A (0001) slab of Fe7Pt6 (No. 166) was studied in DFT (r2SCAN), where its r2SCAN molecular adsorption energy of H2S equals -0.59 eV. Within DFT (r2SCAN), a (11-21) slab of BaPd2Zn3 (No. 191) is found to have a r2SCAN molecular adsorption energy of H2S of -0.55 eV. A (11-21) slab of ZrNiAl-type YPdAl was studied in DFT (r2SCAN), where its r2SCAN molecular adsorption energy of H2S equals -0.70 eV. A (11-20) slab of Tm2Pd3In (No. 164) was studied in DFT (r2SCAN), where its r2SCAN molecular adsorption energy of H2S equals -0.78 eV.